CaMg₃Rh₄N₄ [I4̄2m] was studied in r²SCAN, where its calculated density equals 5.796 g/cm³, its mean nearest-neighbor separation equals 2.020 Å, its cell length a equals 5.256 Å, its unit cell dimension c equals 12.04 Å, its mean interatomic distance between calcium and its 4 nearest neighbouring atoms equals 2.518 Å and its mean interatomic distance between magnesium and its 4 nearest neighbouring atoms equals 2.351 Å.
YZrCu2Al2 [P-6m2] was studied in r²SCAN, where its calculated density equals 5.433 g/cm³, its mean nearest-neighbor separation equals 2.657 Å, its cell length a equals 4.302 Å, its unit cell dimension c equals 6.888 Å and its mean distance between the aluminum site and the 3 closest atoms equals 2.487 Å.
Within r²SCAN, Pt [Fm3̄m] (under uniaxial strain of +1% in the [001] direction) is found to have a calculated density of 21.15 g/cm³, a mean nearest-neighbor separation of 2.774 Å, a minimum first-shell coordination distance d_min of Pt of 2.774 Å, a maximum distance from Pt to its first-shell neighbors of 2.794 Å and a mean transverse strain ε_trans of -0.405 %. Measurements on unstrained Pt (native platinum, Fm-3m) find a density of 21.45 g/cm³.
Cd2Be5Te7 [R3m] was studied in r²SCAN, where its calculated density equals 5.314 g/cm³, its mean nearest-neighbor separation equals 2.493 Å, its cell length a equals 4.156 Å, its unit cell dimension c equals 72.89 Å and its mean distance between the beryllium site and the 4 closest atoms equals 2.499 Å.
Within r²SCAN, Mg₂ZnCd₂S₂Te₃ [Cm] is found to have a calculated density of 4.544 g/cm³, a mean nearest-neighbor separation of 2.563 Å, a cell length a of 22.85 Å, a unit cell dimension b of 4.322 Å, a unit cell dimension c of 6.015 Å and a cell angle beta (conventional cell) of 104.9 degrees.
Within r²SCAN+D3(BJ), Sn2STeSe2 [Cm] is found to have a calculated density of 4.462 g/cm³, a mean nearest-neighbor separation of 2.529 Å, a cell length a of 11.34 Å, a unit cell dimension b of 6.670 Å, a unit cell dimension c of 6.489 Å and a cell angle beta (conventional cell) of 122.7 degrees.
Within GGA-PBEsol, Sr₃P₂ [P3̄m1] is found to have a calculated density of 3.646 g/cm³, a mean nearest-neighbor separation of 3.060 Å, a cell length a of 5.090 Å, a unit cell dimension c of 6.595 Å and a Sr-site bond distance averaged over the first neighbor shell of 3.132 Å. When Sr3P2 (phase not stated) is measured, the density is 2.68 g/cm³.
PdCuGa₂ [P4/mmm] was studied in r²SCAN, where its calculated density equals 9.196 g/cm³, its mean nearest-neighbor separation equals 2.642 Å, its cell length a equals 4.075 Å, its unit cell dimension c equals 3.365 Å and its mean distance between the gallium site and the 8 closest atoms equals 2.642 Å.
Within r²SCAN, CaCu2O3 [Cmmm] is found to have a calculated density of 5.034 g/cm³, a mean nearest-neighbor separation of 1.991 Å, a cell length a of 3.876 Å, a unit cell dimension b of 11.34 Å, a unit cell dimension c of 3.230 Å and a mean distance between the calcium site and the 8 closest atoms of 2.499 Å.
Cs₂NaSbBr₆ [Fm3̄m] was studied in HSE, where its calculated density equals 3.942 g/cm³, its mean nearest-neighbor separation equals 3.055 Å, its cell length a equals 11.45 Å and its mean distance between the antimony site and the 6 closest atoms equals 2.789 Å.
LaZnGa [P63/mmc] was studied in r²SCAN, where its calculated density equals 6.463 g/cm³, its mean nearest-neighbor separation equals 2.822 Å, its cell length a equals 4.489 Å, its unit cell dimension c equals 8.069 Å and its mean distance between the lanthanum site and the 12 closest atoms equals 3.284 Å.
Within HSE, Na3PO4 [I-42m] is found to have a calculated density of 2.497 g/cm³, a mean nearest-neighbor separation of 1.830 Å, a cell length a of 4.912 Å, a unit cell dimension c of 9.037 Å and a mean distance between the sodium site and the 4 closest atoms of 2.301 Å.
Within r²SCAN, Al₂B₃N₄Sb [Imm2] is found to have a calculated density of 4.088 g/cm³, a mean nearest-neighbor separation of 1.761 Å, a cell length a of 2.809 Å, a unit cell dimension b of 2.859 Å, a unit cell dimension c of 26.72 Å and a mean distance between the antimony site and the 4 closest atoms of 2.591 Å.
Within r²SCAN, AgAlGeSe₄ [I4̄] is found to have a calculated density of 4.877 g/cm³, a mean nearest-neighbor separation of 2.423 Å, a cell length a of 5.853 Å, a unit cell dimension c of 10.40 Å and a mean distance between the aluminum site and the 4 closest atoms of 2.409 Å.
In₂Ge₂S₇ [Fd3̄m] was studied in r²SCAN, where its calculated density equals 4.411 g/cm³, its mean nearest-neighbor separation equals 2.454 Å, its cell length a equals 12.18 Å and its S-site bond distance averaged over the first neighbor shell equals 2.448 Å.
Within r²SCAN, Bi₂In₂SO₅ [P1] is found to have a calculated density of 7.653 g/cm³, a mean nearest-neighbor separation of 2.174 Å, a cell length a of 5.842 Å, a unit cell dimension b of 5.925 Å, a unit cell dimension c of 6.094 Å and a mean interatomic distance between oxygen and its 4 nearest neighbouring atoms of 2.352 Å.